OFR2 gives RhCoAl (space group Fmmm, orthorhombic) a magnetic moment of 0.6 μB/atom.